{"formula": "amorphous InGaZnO4 (cooled at 3 K/ps)", "case": "Ga atom (neighbours O at 1.84, 1.84, 1.86 and 1.90 Å; nearest metal Zn at 3.08 Å; 3.13 Å from the defect) at an O vacancy (charge +2; the missing O was bonded to 1 Ga and 2 Zn; nearest metals Ga at 2.0 Å, Zn at 2.1 Å, Zn at 2.7 Å, Ga at 3.1 Å and Ga at 3.1 Å)", "xc": "HSE06 on r²SCAN geometries", "remark": "such values missed their lab check; a learned potential made the glass; the structure isn't a minimum in HSE06; includes a lasting rearrangement of the glass; the sign means little, as η is near 1", "quadrupole coupling C_Q of ⁷¹Ga [MHz]": -11.1, "field-gradient asymmetry η": 0.94}